Within r²SCAN, rhombohedral Be12CON6 (space group R-3) is found to have a D_calc of 2.67 g cm⁻³, a signed distance to the hull of all other phases (positive above) of 274 meV/atom and a cohesive energy Ec of 5.22 eV per atom. orthorhombic Nd2Ir (space group Pnnm) was studied in r²SCAN, where its average volume per atom equals 28.5 A^3/atom. orthorhombic Ti3Ir2O10 (space group Pmma) was studied in r²SCAN, where its formation energy from the elements equals -2.35 eV per atom. The (015) face of orthorhombic MoPt2 (space group Immm) was studied in r²SCAN, where its surface formation energy equals 2.54 J/m². Within r²SCAN, monoclinic Ac2ScN3 (space group C2/c) is found to have a modulus of elasticity in shear of 45 GPa and a modulus of elasticity of 117 GPa. Within G₀W₀@r2SCAN, before the exciton, GaNbSi22O48 (space group C2) is found to have a calculated Eg (G0W0, no excitonic correction) of 7.03 eV. Within HSEsol, trigonal Hg20BeS21 (space group P3) is found to have a calculated VBM–CBM gap of 0.49 eV. monoclinic Cu3GaAl10O18 (space group C2/m) was studied in an optimally tuned hybrid with spin-orbit coupling, where its calculated VBM–CBM gap equals 4.67 eV. tetragonal YNi15Sb4 (space group P4/m) was studied in r²SCAN, where its average volume per atom equals 12.8 A^3/atom. Within derived from HSE06, and from the study of self-trapping (r2SCAN+rVV10, with the carrier's self-interaction removed), with any spin-orbit correction, triclinic Te24O49 (space group P1) is found to have a calculated separation of the self-trapped hole level from the CBM (any SOC correction included in the gap) of 1.56 eV. Within GGA-PBEsol, tetragonal MgPt2Sn3 (space group I-42d) is found to have a calculated VBM–CBM gap of 0.00 eV. monoclinic Co5Pt4 (space group C2/m) was studied in r²SCAN, where its modulus of elasticity in shear equals 77 GPa and its modulus of elasticity equals 207 GPa. Within HSE, cubic Sr2AlSbO6 (space group Fm-3m) is found to have a calculated Eg^dir of 4.23 eV and a calculated Eg^SOC of 4.23 eV. Within r²SCAN, the (101) face of tetragonal SnP is found to have a surface formation energy of 0.35 J/m². Within r²SCAN, the neutral O vacancy in orthorhombic PdZrO4 (space group Cmmm) is found to have a change in total supercell magnetisation on introducing a vacancy of 0.00 Bohr magnetons. The (116) face of tetragonal V2WRe4Al (space group I4/mmm) was studied in r²SCAN, where its surface formation energy equals 3.53 J/m². Within r2SCAN+rVV10, CdZn2Sn3N6 (space group C2) is found to have a formation energy from the elements of -0.06 eV per atom. Within r2SCAN+U, orthorhombic Mg5Co2O8 (space group Immm) (remark: the magnetic order is undecided) is found to have a maximum local moment m_max of 2.61 Bohr magnetons, a net magnetization of 0.00 T and an energetic preference for ferromagnetism over the lowest-lying alternative ordering of -6 meV per magnetic atom. Within r2SCAN+U+rVV10, tetragonal KGdCu2O4 (space group P4/mmm) is found to have a maximum local moment m_max of 6.88 Bohr magnetons, a net magnetization of 0.00 T and an energetic preference for ferromagnetism over the lowest-lying alternative ordering of -102 meV per magnetic atom. The (30-31) face of hexagonal SrZn5 (space group P6/mmm) was studied in r²SCAN, where its work function φ equals 3.44 eV. triclinic SrLa12Sn2TcO24 (space group P1) was studied in r²SCAN (remark: the magnetic order is undecided), where its net magnetization equals 0.07 Bohr magnetons per atom. triclinic Na2CuCr2O8 (space group P-1) was studied in r2SCAN+U+rVV10, where its formation energy from the elements equals -1.68 eV per atom. tetragonal Sr4Ti3O10 (space group I4/mmm) was studied in HSE, where its formation energy from the elements equals -3.23 eV per atom. The (100) face of cubic Zr3Al (space group Pm-3n) was studied in r²SCAN, where its surface formation energy equals 1.75 J/m². orthorhombic LiBi3O8 (space group Cmmm) was studied in r2SCAN+rVV10, where its modulus of elasticity in shear equals 54 GPa and its modulus of elasticity equals 141 GPa. Within r²SCAN, rhombohedral Li2SrHf2N4 (space group R-3m) is found to have a formation energy from the elements of -1.46 eV per atom. Within r²SCAN, monoclinic ordered ZnGeAs0.5P1.5 (space group C2) is found to have a D_calc of 4.49 g cm⁻³, a signed distance to the hull of all other phases (positive above) of 4 meV/atom and a cohesive energy Ec of 3.24 eV per atom. Within the RPA on formation and cohesion (on r2SCAN's orbitals), MgCu2-type ZrZn2 (remark: from hcp Zr) is found to have a compound formation energy from RPA total energies of -0.28 eV per atom. In the lab, it shows a formation enthalpy of -148 kJ/mol (298 K). LiZr2N3 (space group P-3m1) was studied in DD-r2SCANH with spin-orbit coupling, where its difference between the lowest direct and fundamental band gaps (E_dir − Eg) in DD-r2SCANH equals 0.66 eV. Sb7Te (space group R3m) was studied in r2SCAN+rVV10, where its average volume per atom equals 31.6 A^3/atom. monoclinic ZrMo4C4 (space group C2/m) was studied in PBE0, where its calculated VBM–CBM gap equals 0.00 eV. tetragonal W4CuSi7 (space group P4mm) was studied in r²SCAN, where its D_calc equals 10.23 g cm⁻³, its signed distance to the hull of all other phases (positive above) equals 121 meV/atom, its cohesive energy Ec equals 5.86 eV per atom and its total density of states (TDOS) at EF equals 0.40 per eV per atom.